Calculated properties

Ti3VO8 (space group Immm) by DFT-PBE -> longest O–neighbour distance in the first coordination sphere 2.007 angstrom